| compound | case | method | remark | binding energy (positive if bound) relative to 2 separate atoms of interstitial H 5.3 Å into the amorphous SiO2 (Fermi level at the VBM of Si) [eV] | binding energy (positive if bound) relative to 2 separate atoms of interstitial H 5.3 Å into the amorphous SiO2 (Fermi level at mid-gap of Si) [eV] | binding energy (positive if bound) relative to 2 separate atoms of interstitial H 5.3 Å into the amorphous SiO2 (Fermi level at the CBM of Si) [eV] |
|---|---|---|---|---|---|---|
| O vacancy with added 2 H near the interface of SiO2 on Si(001) (model 2) | 1.4 Å into the amorphous SiO2 from interface 1 | HSE06 | one site in one model; not checked against measurements | 2.27 | 3.39 | 3.65 |